Computed values

harmonic transition-state theory on optB88-vdW//rev-vdW-DF2 predicts that the reaction Ru(Me-amd)2(CO)2* → Ru(CH3NC(CH3)NCH2)(Me-amd)(CO)2* + H* on Ru(0001) precovered with 23.9 B per nm² (1.59 nm² cell, Me-amd: N,N'-dimethylacetamidinate) (remark: the same calculation in rev-vdW-DF2 missed its lab check on clean surfaces' barriers; the saddle has no imaginary mode on a rigid slab; the surface itself rearranges; the search may have missed a lower arrangement of the layer; may be too fast, as any rise to the separated fragments isn't counted) has a base-10 logarithm of the reactive sticking coefficient at 300 °C of 0.0.